First-principles data

formula	space group	system	method	mean atomic volume [A^3/atom]
PtCoOSe	R3m	under uniaxial strain of -3% in the [11-20] direction	PBE	14.0